Computed values

Si(111), with one H on each top Si atom, after 5.2 exchanges per nm² of H for Cl, one impact of a neutral 50 eV Ar atom, incident along the normal, on a line that passes 1.16 Å from Cl 2.0 Å above the top and 1.16 Å from Si 0.1 Å below the top, slab at 0 K, depths below the host's highest atom, negative above it; r²SCAN molecular dynamics (remark: one trajectory, not a mean); projectile nearest-neighbour distance after 0.8 fs: 3.66 angstrom; projectile nearest-neighbour distance after 5 fs: 3.05 angstrom; projectile nearest-neighbour distance after 9.2 fs: 2.46 angstrom; projectile nearest-neighbour distance after 13.5 fs: 1.94 angstrom; projectile nearest-neighbour distance after 18.1 fs: 1.63 angstrom; projectile nearest-neighbour distance after 19.1 fs: 1.62 angstrom